DFT results

LDA run on trigonal Ag3IBr2 [P-3m1, no. 164] finished: computed Eg = 0.32 eV